First-principles data

r2SCAN predicts that CuBe (Pm-3m) (in shear on (110) along [1-11], other stresses relaxed) has a bond length d of the most stretched Cu–Cu pair at a shear strain of 0% of 2.672 Å, a bond length d of the most stretched Cu–Cu pair at a shear strain of 1.4% of 2.693 Å, a bond length d of the most stretched Cu–Cu pair at a shear strain of 3.5% of 2.728 Å, a bond length d of the most stretched Cu–Cu pair at a shear strain of 7% of 2.790 Å, a bond length d of the most stretched Cu–Cu pair at a shear strain of 10.5% of 2.861 Å and a bond length d of the most stretched Cu–Cu pair at a shear strain of 12.2% of 2.902 Å.